Simulation summary

DFT-PBEsol gives Mo substituting for W in WFeCo2 (P4/mmm) (1 in 8) an electronic density of states near the Fermi level (within about 0.4 eV) of 0.987 states/eV per atom.
HISS gives a neutral O interstitial in PbZrO3 (Imma) (30-atom cell) (remark: doubtful) a calculated maximum gap around the Fermi energy of 1.960 eV.
DFT-r2SCAN predicts that Mn substituting for V in MgVO3 (Cmcm) (1 in 8) has a substitutional energy of 3.43 eV.
MACE-MPA-0 (machine-learned potential) predicts that CaGe₂NiSi (I4mm) has a lowest zone-centre optic mode frequency (negative when imaginary) of 111.9 cm^-1.
DFT-HSE06 predicts that BaCu₂Si(100) (Pmmn) (thickness t = 8.3 Å) has a workfunction of 2.80 eV.
DFT-HSE06 predicts that the (110) surface of Fe4Pt5Ni (P4/mmm) (7.6 Å film) has a calculated energy gap of 0.00 eV.
optPBE-vdW gives the (110) surface of GdRhSi (Pnma) (3.7 Å film) a net magnetic moment μ of 2.35 μB/atom.
DFT-r2SCAN predicts that AlCa₂F₈(100) (C2/m) (thickness t = 13.1 Å) has an electronic density of states near the Fermi level (within about 0.2 eV) of 1.007 states/eV per atom.